DFT results

At the r2SCAN level, bcc W(110) capped with a thin melt-quenched Al2O3 layer (layer of 48 atoms per nm², mean of 2 samples, 114 Å² surface cell) (remark: a learned potential made the layer) shows a d(W–Al), mean over bonds between added atoms and substrate of 2.88 Å and a d(W–O), mean over bonds between added atoms and substrate of 2.17 Å.